Computed values

Mg₃Zn₂O₅ (space group I4/mmm), under 6 GPa pressure by r2SCAN → unit-cell edge length a 2.960 Å, unit cell dimension c 20.95 Å, ρ_calc 5.133 g/cm^3, mean nearest-neighbour (NN) spacing 2.076 Å, minimum first-shell coordination distance d_min of O 2.058 Å, distance from oxygen to the furthest atom in its first coordination sphere 2.136 Å